Computed values

Boltzmann equation in PET-MAD, on a structure that the potential relaxed and DFT didn't gives LiAlSi3As2 (space group R3m) (temperature: 300) a direction-averaged lattice thermal conductivity at 300 K from the phonon BTE with a machine-learning interatomic potential of 24.29 W m⁻¹ K⁻¹, a κL along the highest-κL direction (BTE, MLIP, 300 K) of 32.41 W m⁻¹ K⁻¹, a lowest directional lattice thermal conductivity at 300 K from the Boltzmann transport equation with a machine-learning interatomic potential of 8.05 W m⁻¹ K⁻¹, a highest-to-lowest directional ratio of lattice thermal conductivity κl at 300 K obtained by solving the BTE with a machine learning potential (MLP) of 4.03, an average isotopically pure lattice thermal conductivity at 300 K (BTE, machine-learning potential) of 24.69 W m⁻¹ K⁻¹ and a mode-averaged relative phonon linewidth ⟨Γ/ω⟩ (MLFF + BTE, 300 K) of 0.57 %.
Boltzmann equation in PET-MAD, on a structure that the potential relaxed and DFT didn't predicts that lanthanum vanadate (space group I4_1/amd) (temperature: 300) has a direction-averaged lattice thermal conductivity at 300 K from the phonon BTE with a machine-learning interatomic potential of 7.26 W m⁻¹ K⁻¹, a κL along the highest-κL direction (BTE, MLIP, 300 K) of 10.15 W m⁻¹ K⁻¹, a lowest directional lattice thermal conductivity at 300 K from the Boltzmann transport equation with a machine-learning interatomic potential of 5.82 W m⁻¹ K⁻¹, a highest-to-lowest directional ratio of lattice thermal conductivity κl at 300 K obtained by solving the BTE with a machine learning potential (MLP) of 1.75, an average isotopically pure lattice thermal conductivity at 300 K (BTE, machine-learning potential) of 7.27 W m⁻¹ K⁻¹ and a mode-averaged relative phonon linewidth ⟨Γ/ω⟩ (MLFF + BTE, 300 K) of 2.10 %.
Boltzmann equation in PET-MAD, on a structure that the potential relaxed and DFT didn't predicts that Cu3O4 (space group P2_1/c) (temperature: 300) has a direction-averaged lattice thermal conductivity at 300 K from the phonon BTE with a machine-learning interatomic potential of 48.61 W m⁻¹ K⁻¹, a κL along the highest-κL direction (BTE, MLIP, 300 K) of 81.08 W m⁻¹ K⁻¹, a lowest directional lattice thermal conductivity at 300 K from the Boltzmann transport equation with a machine-learning interatomic potential of 32.28 W m⁻¹ K⁻¹, a highest-to-lowest directional ratio of lattice thermal conductivity κl at 300 K obtained by solving the BTE with a machine learning potential (MLP) of 2.51, an average isotopically pure lattice thermal conductivity at 300 K (BTE, machine-learning potential) of 50.84 W m⁻¹ K⁻¹ and a mode-averaged relative phonon linewidth ⟨Γ/ω⟩ (MLFF + BTE, 300 K) of 0.47 %.
Boltzmann equation in PET-MAD, on a structure that the potential relaxed and DFT didn't predicts that AgVTeO6 (space group Pna2_1) (temperature: 300) has a direction-averaged lattice thermal conductivity at 300 K from the phonon BTE with a machine-learning interatomic potential of 2.40 W m⁻¹ K⁻¹, a κL along the highest-κL direction (BTE, MLIP, 300 K) of 3.23 W m⁻¹ K⁻¹, a lowest directional lattice thermal conductivity at 300 K from the Boltzmann transport equation with a machine-learning interatomic potential of 1.92 W m⁻¹ K⁻¹, a highest-to-lowest directional ratio of lattice thermal conductivity κl at 300 K obtained by solving the BTE with a machine learning potential (MLP) of 1.69, an average isotopically pure lattice thermal conductivity at 300 K (BTE, machine-learning potential) of 2.40 W m⁻¹ K⁻¹ and a mode-averaged relative phonon linewidth ⟨Γ/ω⟩ (MLFF + BTE, 300 K) of 3.69 %.